First-principles data

Compound, Case, Method, Remark, Result
hydrogenated amorphous carbon (a-C:H) with 36% H (modelled as C96H54), "reaction C=C + HBr → C(Br)-CH of one molecule with one C=C bond, at one 1.37 Å bond picked for a low product, with the attacked C bonded to 1 H and 2 C, and the double bond's other C to 3 C at angles of 108° and 127° to the bond", r²SCAN+rVV10, the glass is a bond-switching model, calculated gap of the cell at Γ (before the molecule comes) 2.22 eV; calculated gap of the cell at Γ (in the product) 2.16 eV
hydrogenated amorphous SiC with 42 atomic percent hydrogen (simulated as Si₄₀C₄₄H₆₀), "reaction Si-H + CH3OH → Si-OCH3 + H2 of one molecule with one Si-H bond, attack at Si bearing 1 H and 3 C, leaving H attached to 1 Si, one 1.48 Å bond chosen as representative", PBE0-D3(BJ) on r²SCAN+rVV10 geometries, the glass is a bond-switching model, "calculated gap of the cell at Γ (before the molecule comes) 4.57 eV; calculated gap of the cell at Γ (with the molecule beside it, before it reacts) 4.54 eV; calculated gap of the cell at Γ (at the transition state) 4.36 eV; calculated gap of the cell at Γ (in the product) 4.56 eV"
vitreous La₂Si₂O₇, "reaction La-O + NH3 → La-NH2 + H-O of one molecule with one La-O bond, at one typical 2.64 Å bond of the attacked LaO8 unit, leaving-group O attached to 1 Si and 3 La, its other bonds at 94°, 98° and 113° to this one", PBE0-D3(BJ) on r²SCAN+rVV10 geometries, a learned potential made the glass; the attacked bond doesn't fully break, calculated gap of the cell at Γ (in the product) 6.15 eV
non-crystalline SiBCN with 8 atom % H (represented by Si₂₈B₂₄N₅₄C₈H₁₀), "reaction B-C + CH3OH → B-OCH3 + H-C of one molecule with one B-C bond, at one 1.42 Å bond picked for a low product, with the attacked B bonded to 1 N and 1 C, and the leaving C to 1 B and 2 Si at angles of 117° and 125° to the bond", PBE0-D3(BJ) on r²SCAN+rVV10 geometries, the glass is a bond-switching model; this glass's gap and easiest reactions may be those of defects; the molecule splits at another bond first; the attacked bond doesn't fully break, calculated gap of the cell at Γ (in the product) 3.91 eV
vitreous GeS₂, "reaction Ge-S + NH3 → Ge-NH2 + H-S of one molecule with one Ge-S bond, breaking one 2.15 Å bond, chosen for its low saddle-point energy, between an attacked Ge with 3 S ligands and a leaving S linking 2 Ge at an angle of 105°", r²SCAN+rVV10, a learned potential made the glass; the highest of 2 saddles, calculated gap of the cell at Γ (at the transition state) 1.70 eV
vitreous Hf₂Si₂O₅N₂, "reaction Hf-O + HCl → Hf-Cl + H-O of one molecule with one Hf-O bond, a single 1.96 Å bond, picked for its low product energy, between the attacked Hf (bound to 6 O) and the leaving O (bound to 2 Hf, bond angle 147°)", PBE0-D3(BJ) on r²SCAN+rVV10 geometries, a learned potential made the glass, calculated gap of the cell at Γ (before the molecule comes) 4.85 eV
amorphous Ga2O3, "reaction Ga-O + HCl → Ga-Cl + H-O of one molecule with one Ga-O bond, at one 1.79 Å bond picked for a low transition state and for a low product, with the attacked Ga bonded to 4 O, and the leaving O to 2 Ga at an angle of 103° to the bond", PBE0-D3(BJ) on r²SCAN+rVV10 geometries, a learned potential made the glass, calculated gap of the cell at Γ (before the molecule comes) 4.58 eV
amorphous Zn2SiO4, "reaction Zn-O + NH3 → Zn-NH2 + H-O of one molecule with one Zn-O bond, at one 3.35 Å bond picked for a low transition state, with the attacked Zn bonded to 3 O, and the leaving O to 1 Si and 2 Zn at angles of 65°, 113° and 139° to the bond", PBE0-D3(BJ) on r²SCAN+rVV10 geometries, a learned potential made the glass, "calculated gap of the cell at Γ (before the molecule comes) 4.80 eV; calculated gap of the cell at Γ (with the molecule beside it, before it reacts) 4.91 eV"